We ran r2SCAN on a Si dangling bond (backed by two C and one N) with an added Cl near the nitrided SiO2/4H-SiC(11-20) interface (0.7 Å into the 4H-SiC from interface 2) (remark: one site in one model; the site was built around H, so may be tight; a lower structure may be missing; not checked against measurements) and found that its binding energy Eb referenced to an isolated Cl atom, positive for a bound state, with the defect charge unchanged at 0 is 4.04 eV, its binding energy relative to an isolated Cl atom (positive if bound) with the Fermi level at the 4H-SiC valence band maximum is 3.11 eV, its binding energy relative to an isolated Cl atom with the Fermi level at midgap of 4H-SiC (positive = bound) is 4.04 eV and its chlorine binding energy referenced to the isolated atom in the n-type limit (Fermi energy at the CBM of 4H-SiC, positive if favorable) is 3.81 eV.
We ran r2SCAN on an In dangling bond (backed by two P and one O) with added Cl near the interface of Al2O3 on In-terminated InP(001) (0.3 Å into the InP from interface 2, the lower cation-terminated (001) face of InP against Al2O3) (remark: one site in one model; the defect moves or rebonds away from this site; the site was built around H, so may be tight; a lower structure may be missing; the passivant also bonds to other atoms; not checked against measurements) and found that its E_bind(Cl) (relative to the isolated atom, εF at the VBM of InP, positive if exothermic) is 2.63 eV, its binding energy relative to an isolated Cl atom with the Fermi level at midgap of InP (positive = bound) is 3.13 eV and its E_bind(Cl) (isolated-atom reference, exothermic positive, EF = E_CBM of InP) is 3.63 eV.
We ran HISS on the Cl-decorated V_O near the interface between the (100) face of orthorhombic HfO2 and amorphous SiO2 (0.7 Å into the orthorhombic HfO2 from interface 1) (remark: one site in one model; a lower state of another sort isn't counted; not checked against measurements) and found that its binding energy (positive if bound) relative to a free Cl atom (Fermi level at the VBM of orthorhombic HfO2) is -1.75 eV and its binding energy (positive if bound) relative to a free Cl atom (Fermi level at mid-gap of orthorhombic HfO2) is 1.71 eV.
When V_N with Cl added near the fully strained Al0.25Ga0.75N/GaN(0001) interface (1.6 Å into the GaN from interface 1, the Ga face, (0001), of GaN against Al0.25Ga0.75N) is calculated with HSE06 (remark: one site in one model; not checked against measurements), the binding energy Eb referenced to an isolated Cl atom, positive for a bound state, with the defect charge unchanged at +2 is 3.82 eV, the E_bind(Cl) (relative to the isolated atom, εF at the VBM of GaN, positive if exothermic) is 3.32 eV, the binding energy relative to an isolated Cl atom with the Fermi level at midgap of GaN (positive = bound) is 2.62 eV and the E_bind(Cl) (isolated-atom reference, exothermic positive, EF = E_CBM of GaN) is 0.82 eV.